r2SCAN+rVV10 run on densified amorphous SiO2, one HCl molecule, at one cell's lowest site, centred 2.73 Å from the nearest atom of the undisturbed glass, closest contact H to O 1.70 Å, at rest (remark: the glass is a bond-switching model; for the intact gas, which may also react with the glass) finished: total Bader charge of the molecule = -0.01 e, bond length of the molecule = 1.305 angstrom, max. atomic displ. (host atoms) = 0.20 angstrom, glass strain energy = 0.16 eV